First-principles data

Within PET-OMAD-S+D3(BJ) (machine-learned potential), the (0 0 1) alpha-sodium antimony disulfide surface (11.3 Å thick film) is found to have a γ_surf of 0.53 J m-2.
Within MACE-MPA-0 (machine-learned potential), the (1 0 0) orthorhombic HfNb2TiO8 surface [Imm2, #44] (10.1 Å thick film) (remark: doubtful: a label or description may not fit the structure that was computed) is found to have a γ_surf of 0.75 J m-2.
Within r²SCAN+D3(BJ)-ATM+SOC, the (11-20) surface of Al2PSb [R3m] (10.3 Å film) (remark: doubtful: it includes the strain energy of another functional's geometry) is found to have a γ_surf of 0.74 J m-2.
Within DFT (LDA), the (0 0 1) facet of monoclinic lanthanum diarsenide (LaAs2) [P2_1/c, #14] (20.3 Å thick film) is found to have a γ_surf of 1.15 J m-2.